Simulation summary

compound & symmetry & theory & nearest neighbours (La–H) [Å] & nearest neighbours (La–At) [Å] \\
\hline
LaHAt2 & #194 & r²SCAN+rVV10 & 2.46 & 3.35 \\